DFT results

CsFe3(SeO3)2F6 (space group P-3m1) was studied in r2SCAN+U shifted to the HSE06 gap, where its refractive index at 589 nm (across c) equals 1.84 and its refractive index at 589 nm (along c) equals 1.68.
Within r2SCAN+U shifted to the HSE06 gap, Na3MoF7 (space group Cm) is found to have a refractive index at 589 nm (at 21° from a) of 1.48, a refractive index at 589 nm (along b) of 1.50 and a refractive index at 589 nm (at 55° from c) of 1.51.
Gd2H2ICl3 (space group P3m1) was studied in r2SCAN+rVV10 shifted to the HSE06 gap, where its refractive index at 589 nm (across c) equals 2.09 and its refractive index at 589 nm (along c) equals 2.00.
Within r2SCAN+rVV10 shifted to the HSE06 gap, C$_{10}$H$_{10}$Cl$_4$CuN$_2$S (space group P-1) is found to have a refractive index at 589 nm (at 22° from b) of 1.71, a refractive index at 589 nm (at 27° from a) of 1.90 and a refractive index at 589 nm (at 15° from c) of 2.02.
Within r2SCAN shifted to the HSE06 gap, NaGaP (space group C2/m) is found to have a refractive index at 589 nm (nearly perpendicular to the ab plane) of 3.12, a refractive index at 589 nm (along b) of 3.47 and a refractive index at 589 nm (at 4° from a) of 3.72.
Within r2SCAN+U shifted to the HSE06 gap, Na2BiMoF8 (space group P2/m) is found to have a refractive index at 589 nm (at 24° from c) of 1.65, a refractive index at 589 nm (along b) of 1.70 and a refractive index at 589 nm (at 27° from a) of 1.71.
Within r2SCAN shifted to the HSE06 gap, Ca2ZrTiO6 (space group P21/c) is found to have a refractive index at 589 nm (nearly perpendicular to the ab plane) of 2.14, a refractive index at 589 nm (at 4° from a) of 2.15 and a refractive index at 589 nm (along b) of 2.16.
Within r2SCAN shifted to the HSE06 gap, CaC2 (space group C2/m) is found to have a refractive index at 589 nm (at 28° from a) of 1.86, a refractive index at 589 nm (at 28° from b) of 1.86 and a refractive index at 589 nm (nearly perpendicular to the ab plane) of 2.22.
TiSc$_3$K$_3$S$_8$ (space group R-3m) was studied in r2SCAN shifted to the HSE06 gap, where its refractive index at 589 nm (across c) equals 3.06 and its refractive index at 589 nm (along c) equals 2.38.
Bi$_2$IrCoZr$_2$ (space group Pm) was studied in r2SCAN shifted to the HSE06 gap, where its refractive index at 589 nm (along b) equals 5.49, its refractive index at 589 nm (at 32° from a) equals 5.57 and its refractive index at 589 nm (at 42° from c) equals 5.60.
Co$_4$Y$_8$Ba$_5$O$_{21}$ (space group I4/m) was studied in r2SCAN+U shifted to the HSE06 gap, where its refractive index at 589 nm (across c) equals 2.07 and its refractive index at 589 nm (along c) equals 2.03.
Within r2SCAN shifted to the HSE06 gap, V$_2$RuKO$_8$ (space group C2/m) is found to have a refractive index at 589 nm (nearly perpendicular to the ab plane) of 2.30, a refractive index at 589 nm (at 3° from a) of 2.51 and a refractive index at 589 nm (along b) of 2.54.
Within r2SCAN+U shifted to the HSE06 gap, VCs$_2$F$_4$ (space group I4/mmm) is found to have a refractive index at 589 nm (across c) of 1.59 and a refractive index at 589 nm (along c) of 1.60.
Within r2SCAN+rVV10 shifted to the HSE06 gap, DyPm$_2$K$_3$S$_6$ (space group C2/m) is found to have a refractive index at 589 nm (perpendicular to the ab plane) of 2.18, a refractive index at 589 nm (along b) of 2.32 and a refractive index at 589 nm (along a) of 2.32.
RbNaY₂Cl₈ (space group P2/m, no. 10) was studied in r2SCAN+rVV10 shifted to the HSE06 gap, where its refractive index at 589 nm (at 34° from a) equals 1.65, its refractive index at 589 nm (along b) equals 1.70 and its refractive index at 589 nm (at 37° from c) equals 1.73.
Within r2SCAN+rVV10 shifted to the HSE06 gap, TaOBr$_2$ (space group C2/m) is found to have a refractive index at 589 nm (perpendicular to the bc plane) of 2.27, a refractive index at 589 nm (along b) of 2.45 and a refractive index at 589 nm (along c) of 2.76.
Within r2SCAN+U shifted to the HSE06 gap, Li$_5$Fe$_2$C$_2$O$_{14}$P$_2$ (space group P1) is found to have a refractive index at 589 nm (nearly perpendicular to the ac plane) of 1.66, a refractive index at 589 nm (at 15° from a) of 1.73 and a refractive index at 589 nm (at 10° from c) of 1.79.
Within r2SCAN shifted to the HSE06 gap, Na3HoTm2S6 (space group C2/m) is found to have a refractive index at 589 nm (perpendicular to the ab plane) of 2.21, a refractive index at 589 nm (along a) of 2.35 and a refractive index at 589 nm (along b) of 2.35.
Within r2SCAN+rVV10 shifted to the HSE06 gap, InSiPo (space group R-3m) is found to have a refractive index at 589 nm (across c) of 4.21 and a refractive index at 589 nm (along c) of 4.15.
Within r2SCAN shifted to the HSE06 gap, AuMgF$_6$ (space group R-3) is found to have a refractive index at 589 nm (across c) of 1.79 and a refractive index at 589 nm (along c) of 1.84.
NdRbTeSe (space group R3m) was studied in r2SCAN+rVV10 shifted to the HSE06 gap, where its refractive index at 589 nm (across c) equals 2.74 and its refractive index at 589 nm (along c) equals 2.47.
Within r2SCAN+rVV10 shifted to the HSE06 gap, InCaNaBr$_4$ (space group Imma) is found to have a refractive index at 589 nm (along a) of 1.97, a refractive index at 589 nm (along b) of 1.96 and a refractive index at 589 nm (along c) of 1.95.
klebelsbergite (Sb$_4$O$_{10}$SH$_2$) was studied in r2SCAN shifted to the HSE06 gap, where its refractive index at 589 nm (along a) equals 1.98, its refractive index at 589 nm (along b) equals 2.02 and its refractive index at 589 nm (along c) equals 1.93.
ZnMn2SnO6 (space group R3) was studied in r2SCAN+U shifted to the HSE06 gap, where its refractive index at 589 nm (across c) equals 2.84 and its refractive index at 589 nm (along c) equals 3.59.